compound; functional; static dielectric constant ε0
chalcopyrite GaAlP2; r²SCAN; 10.4